DFT results

In₃Al₃AsSb₅ [Pm, no. 6]; PET-OMAD-S (machine-learned potential); enthalpy of formation -0.1 eV atom⁻¹
BaAl2ZrO6 [R32]; r²SCAN; enthalpy of formation -3.2 eV atom⁻¹
PbSb₂Nb₂O₉ [I4/mmm, no. 139]; LDA (remark: doubtful: it includes the strain energy of another functional's geometry); enthalpy of formation -2.4 eV atom⁻¹
GeSb₂Se₂Te₂ [I4̄m2, no. 119]; SevenNet-0 (machine-learned potential); enthalpy of formation -0.1 eV atom⁻¹
HfZrV₂O₈ [Pm, no. 6]; r²SCAN (remark: doubtful: it includes the strain energy of another functional's geometry); enthalpy of formation -3.1 eV atom⁻¹
Ca2LaNbO6 [Fm-3m]; PBE (remark: doubtful: it includes the strain energy of another functional's geometry); enthalpy of formation -2.8 eV atom⁻¹
FePt2Ni [P2/m]; PET-OMat-S (machine-learned potential); enthalpy of formation -0.1 eV atom⁻¹
Ge₃SSe₂ [P3̄m1, no. 164]; SCAN (remark: doubtful: it includes the strain energy of another functional's geometry); enthalpy of formation -0.2 eV atom⁻¹